First-principles data

With r2SCAN+rVV10, we obtain for K3TlPo2 [Ibam] a Vzz(Tl) of -6.08 ×10²¹ V/m², an asymmetry parameter of the electric field gradient at Tl of 0.51, a Vzz(Po) of 25.3 ×10²¹ V/m² and an asymmetry parameter of the electric field gradient at Po of 0.74.